When the (103) surface of Th2PtSnGe2 (Imm2) is calculated with r2SCAN+rVV10, the surface energy is 1.1 J/m².
When the (001) surface of La2OsRhGe2 (P-4m2) is calculated with r²SCAN, the surface energy is 0.4 J/m².
When the (001) surface of BaAl2Ge2 (I4/mmm) is calculated with r²SCAN, the surface energy is 0.5 J/m².
We ran r²SCAN on the (0001) surface of CaAcSi (P63/mmc) and found that its surface energy is 0.6 J/m².
When the (001) surface of Pd2Pt7Sb2Te6 (Cm) is calculated with r2SCAN+rVV10, the surface energy is 0.6 J/m².
We ran GGA-PBE on the (0001) surface of NbRh11 (P-62m) and found that its surface energy is 1.9 J/m².
When the (100) surface of SrIr3B (Pm-3m) is calculated with r2SCAN+rVV10, the surface energy is 1.9 J/m².
When the (101) surface of Nd4O4Se3 (Amm2) is calculated with r²SCAN, the surface energy is 0.8 J/m².